{"compound": "Sr2Sb2O7", "space_group": "Imma", "system": "electrons", "method": "HSE06 with spin–orbit coupling", "thermoelectric power (TEP) at room temperature with doping of 1e+18 per cubic centimetre [μV/K]": -352, "thermoelectric power (TEP) at room temperature with doping of 1e+19 per cubic centimetre [μV/K]": -167, "thermoelectric power (TEP) at room temperature with doping of 1e+20 per cubic centimetre [μV/K]": -47}